Calculated properties

Within vdW-DF-cx, NaHCl2 (Pnnm) (+4.5% uniaxial strain along [010], other dimensions held) (remark: doubtful) is found to have a hole mass (harmonic mean over directions) of 3.572 m_e.